| Compound | Symmetry | System | lab value | Method | Remark | Ionization potential [eV] |
|---|---|---|---|---|---|---|
| 2H-SnS₂ | - | 2D sheet, number of layers: 3 | SnS2 (P-3m1): ionisation energy = 6.44 eV (single crystal, 300 K, slight surface contamination, possible band bending, XPS) | DFT-LDA | - | 6.84 |
| N-phase NaNbO₃ | - | (11-20) face, 5.5 Å thick film | - | PBE0@PBE | - | 7.35 |
| w-InN | - | (11-20) face, 5.3 Å thick film | - | GGA-PBEsol | - | 5.28 |
| zinc blende GaN | - | (110) face, 9.7 Å thick film | GaN (P63mc): ionisation energy = 7.5 eV (p-type; sum of electron affinity and band gap) | GGA-PBE | - | 5.76 |
| Bi2Sb2SeSTe4 | - | sheet | - | LAK | doubtful | 6.07 |
| Al₃AsSb₂ | P3m1 | (11-20) face, 4.2 Å thick film | - | GGA-PBE | - | 5.10 |
| Ga₂AlAs₃ | Imm2 | (100) face, 8.1 Å thick film | - | HSE06@PBE | - | 5.47 |
| InGaSe2 | P3m1 | sheet, 3 layers | - | HSE06+D3(BJ) | doubtful | 5.70 |
| Ge₂S₃Se | - | Te atom occupying a S lattice site (Te(S)) (site 2 of 3) in a sheet, 1 out of 18 | - | HSE | doubtful | 6.45 |
| GaAlN₂ | P3m1 | (11-20) face, 4.8 Å thick film | - | HSE06@PBE | - | 6.31 |
| Ga2SeS | - | sheet | - | PW91 | doubtful | 5.83 |
| ZrSSe | P-3m1 | 2D sheet, number of layers: 2 | - | DFT-LDA | - | 5.86 |
| HfZrO4 | Pc | (010) surface, 5.2 Å film | - | PBE0@PBE | - | 8.92 |
| Sn₅S₇Se₃ | Cm | 2D sheet, 1 ML | - | optB88-vdW | doubtful | 6.62 |
| Cd3SeTe2 | Imm2 | (010) surface, 13.8 Å film | - | GGA-PBEsol | - | 5.36 |
| Mg₃Zn₂O₅ | Immm | (010) face, 8.6 Å thick film | - | GGA-PBE | - | 5.19 |
| As₂Te₃ | C2/m | 2D sheet, 1 ML | - | PBEsol+D3 | - | 4.77 |
| GeSb₂Se₄ | R3m | 2D sheet, 1 ML | - | rev-vdW-DF2 | doubtful | 5.05 |
| Si₃C₂Ge | C2 | (100) face, 15.2 Å thick film | - | r²SCAN | - | 4.89 |
| KAg₂AsO₄ | I-42m | (100) face, 14.7 Å thick film | - | GGA-PBEsol | - | 5.17 |
| GeSi₂N₄ | P2₁/m | (010) face, 4.4 Å thick film | - | PBE+D3 | - | 5.91 |
| SnSiO₄ | Cmmm | (010) face, 12.9 Å thick film | - | HSE06@PBE | - | 8.60 |
| Sr₂HfRuO₆ | I4/m | (100) face, 5.7 Å thick film | - | GGA-PBE | - | 4.05 |
| CdZnSe2 | P3m1 | (11-20) surface, 4.2 Å film | - | DFT-LDA | - | 6.05 |